First-principles data

Y4Ti3O12 in R-3, on the lattice of La4Ti3O12
functional: HSE06
average nearest-neighbor distance: 2.031 Å
average distance from the Y site to its first coordination shell: 2.483 Å

Nb4LiAlC2 in #187, using the Nb4ZnAlC2 cell parameters
functional: r²SCAN
average nearest-neighbor distance: 2.342 Å
avg. NN distance at the Li site (12 neighbors): 3.036 Å

Nb2CS2 in #166, ε = +1.6% along [11-20], all other strain components zero
functional: r2SCAN+D3(BJ)
average nearest-neighbor distance: 2.333 Å
minimum first-shell distance around Nb: 2.230 Å
longest Nb–neighbour distance in the first coordination sphere: 2.491 Å

FePb in #191, up-up-down spin configuration
functional: PBEsol
average nearest-neighbor distance: 2.716 Å

BaFeSeO6 in #5, spin spiral, turn angle 90°
functional: PBEsol
average nearest-neighbor distance: 1.925 Å

AgInSe2 in #84, ε = +1% along [100], all other strain components zero
functional: HSE06
average nearest-neighbor distance: 2.523 Å
minimum first-shell distance around Ag: 2.490 Å
longest Ag–neighbour distance in the first coordination sphere: 2.494 Å

Eu2O2Se in #164, using the Eu2O2S cell parameters
functional: PBEsol
average nearest-neighbor distance: 2.409 Å
avg. NN distance at the Se site (6 neighbors): 2.927 Å

WAl2OF5 in I4mm, on the lattice of WTl2OF5
functional: r²SCAN
average nearest-neighbor distance: 2.064 Å
avg. NN distance at the Al site (12 neighbors): 3.100 Å

MoB3 in #166, using the CrB3 cell parameters
functional: r²SCAN
average nearest-neighbor distance: 1.755 Å
avg. NN distance at the Mo site (10 neighbors): 2.203 Å

Sn2TeSe6 in P-31m, on the lattice of Sn2TeS6
functional: r2SCAN+D3(BJ)
average nearest-neighbor distance: 2.685 Å
avg. NN distance at the Se site (3 neighbors): 2.698 Å

LaZr2Pb in #63, using the LaZr2Sn cell parameters
functional: r²SCAN
average nearest-neighbor distance: 3.188 Å
avg. NN distance at the Pb site (9 neighbors): 3.283 Å

GdAg2In in Fm-3m, +4.5% shear strain between [110] and [001]
functional: PBEsol
average nearest-neighbor distance: 2.917 Å
minimum first-shell distance around Gd: 2.966 Å
longest Gd–neighbour distance in the first coordination sphere: 3.020 Å

Na2CoF2Cl2 in C2/m, spins up-down-up-down
functional: PBEsol
average nearest-neighbor distance: 2.174 Å

La2NiCuSi4 in #38, +2.4% (001) biaxial strain, out-of-plane dimension fixed
functional: r²SCAN
average nearest-neighbor distance: 2.583 Å
minimum first-shell distance around Cu: 2.403 Å
longest Cu–neighbour distance in the first coordination sphere: 2.506 Å

Ni3AuSn2 in #194, +1.5% (0001) biaxial strain, out-of-plane dimension fixed
functional: r²SCAN
average nearest-neighbor distance: 2.612 Å
minimum first-shell distance around Ni: 2.589 Å
longest Ni–neighbour distance in the first coordination sphere: 2.657 Å

HfGeO4 in #12, using the TiGeO4 cell parameters
functional: r²SCAN
average nearest-neighbor distance: 1.862 Å
avg. NN distance at the Hf site (6 neighbors): 1.990 Å